Computed values

| compound | space group | experiment | theory | result |
|---|---|---|---|---|
| trigonal ZrSeS | #156 | ZrSeS (P-3m1): band gap = 1.46 eV (single crystal, n-type, approximate) | HSE06 | calculated bandgap energy 1.35 eV |
| cubic Hf2Ru6B | #225 | - | r2SCAN | total magnetic moment per atom 0.00 Bohr magnetons per atom |
| orthorhombic strontium magnesium fluoride | #36 | SrMgF4 (Cmcm): density = 3.9 g/cm³ (X-ray density, X-ray powder diffraction) | r2SCAN | ρ_calc 3.92 g/cm³; formation energy ΔEcp relative to the most competing phases 18 meV atom⁻¹; crystal binding energy relative to isolated atoms 5.19 eV per atom |
| cherepanovite (rhodium monoarsenide) | - | - | PBE | E_f -0.47 eV per atom |
| cubic Cs2ZnRu(CN)6 | #225 | - | HSE06 | calculated bandgap energy 5.84 eV |
| tetragonal Rb2NpO4 | #139 | - | PBE | ρ_calc 5.82 g/cm³; formation energy ΔEcp relative to the most competing phases -108 meV atom⁻¹; crystal binding energy relative to isolated atoms 5.20 eV per atom |
| trigonal Fr2NaAcCl6 | #164 | - | HSE06 | total magnetic moment per atom 0.00 Bohr magnetons per atom |
| hexagonal NaBeAs | #194 | - | r2SCAN+rVV10 | total magnetic moment per atom 0.00 Bohr magnetons per atom |